| Formula | Symmetry | Case | Theory | Result |
|---|---|---|---|---|
| WRuO₄ | P4̄2₁m | (001) in-plane biaxial strain of +3% | PBEsol | lattice constant a 4.901 Å; lattice constant c 5.511 Å; density 8.753 g/cm³; mean distance to the nearest neighbour 1.960 Å; shortest distance from O to its first shell of neighbours 1.908 Å; longest distance from O to its first shell of neighbours 2.082 Å |
| ordered Ba₂NCl₀.₂Br₀.₈ | R3̄m | uniaxial [112̄0] strain of +2.25% | PBEsol | volume 28.7 Å³ per atom |
| half-Heusler magnesium silver antimonide | - | (001) in-plane biaxial strain of -1.2% | LDA | density of states within about 0.2 eV of the Fermi level 0.164 states/eV per atom; mean Fermi velocity 7.178 10⁵ m/s |
| Pb₃SSeTe | P3m1 | - | PBEsol | elastic constant C33 73.69 GPa; elastic constant C44 47.66 GPa; Poisson's ratio (Hill average) 0.263; longitudinal speed of sound in a polycrystal 3.342 km/s; transverse speed of sound in a polycrystal 1.896 km/s; elastic Debye temperature 204.2 K |